When a 2D sheet of GaS₂ (space group #2) (2L) is calculated with HISS, the ionization energy is 6.11 eV.
When Cd₂Zn₂Se₃Te(112̄0) (space group #160) (10.5-Å-thick slab) is calculated with vdW-DF3-opt2, the ionization energy is 5.61 eV.
When MgCdS₂(0 1 0) (space group #8) (10.2-Å-thick slab) is calculated with HSE06, the ionization energy is 6.85 eV.
We ran LDA on a sheet of HfTiSnS6 (space group Cm) (3 layers) (remark: doubtful) and found that its ionization energy is 6.60 eV.
When BaSn₂Te₃(1 0 0) (space group #15) (14.0-Å-thick slab) is calculated with TM, the ionization energy is 5.33 eV.
When ZnSiSb₂(1 1 0) (space group #122) (12.8-Å-thick slab) is calculated with r²SCAN, the ionization energy is 4.85 eV.
When a (100) slab of HgTlCl (roughly 9 angstroms thick, using the ordered phase's crystallographic axes, outermost chlorine atoms replaced by fluorine) is calculated with PBEsol, the ionization energy is 4.77 eV.
When the (11-20) surface of ZnAlAsS (space group R3m) (3.9 Å film) is calculated with r²SCAN, the ionization energy is 6.14 eV.
When the (010) surface of Rb2CaZn2S4 (space group C2/m) (4.0 Å film) is calculated with PBEsol, the ionization energy is 4.50 eV.
We ran mBEEF on Lu₂ZrO₅(0 0 1) (space group #63) (16.1-Å-thick slab) and found that its ionization energy is 4.99 eV.
When the (010) surface of In4AlAs3Sb2 (space group Cm) (6.5 Å film) is calculated with r2SCAN+D4, the ionization energy is 5.11 eV.
We ran HSE12s on KPF₆(112̄0) (space group #148) (14.6-Å-thick slab) and found that its ionization energy is 11.57 eV.
When CdZn₄Se₄Te(1 0 0) (space group #44) (8.2-Å-thick slab) is calculated with r²SCAN, the ionization energy is 5.68 eV.
We ran r²SCAN on CoCrO₄(1 1 0) (space group #63) (4.5-Å-thick slab) and found that its ionization energy is 7.24 eV.
When the (11-20) surface of K4MgCdSn2 (space group P-6m2) (10.4 Å film) is calculated with PBEsol, the ionization energy is 2.85 eV.
We ran optB86b-vdW on SrSnS₂(1 1 0) (space group #11) (8.8-Å-thick slab) and found that its ionization energy is 3.83 eV.
We ran HSE06 on CaHOF(1 0 0) (space group #31) (10.6-Å-thick slab) and found that its ionization energy is 6.95 eV.
When BaScAgS₂Se(1 1 0) (space group #63) (3.8-Å-thick slab) is calculated with vdW-DF-C09, the ionization energy is 4.20 eV.
When the (001) surface of LaAl3O6 (space group C2/c) (5.4 Å film) is calculated with HSE06, the ionization energy is 6.31 eV.
In experiments on Te (P3121), the ionisation energy is 4.9 eV (sum of gap and electron affinity). We ran HSEsol on Te-I(0001) (11.9-Å-thick slab) and found that its ionization energy is 5.50 eV.
We ran r²SCAN on K₂CdSbH(1 0 0) (space group #11) (7.1-Å-thick slab) and found that its ionization energy is 2.03 eV.
We ran HISS on a 2D sheet of AgC₄N₃ (space group #46) (layer count 1) and found that its ionization energy is 6.90 eV.
We ran HISS on Cs₂AgCuO₄(0 1 0) (space group #38) (13.0-Å-thick slab) and found that its ionization energy is 5.44 eV.
When the (100) surface of Sr2Ca2SbBiO (space group I4mm) (9.5 Å film) is calculated with LDA, the ionization energy is 2.41 eV.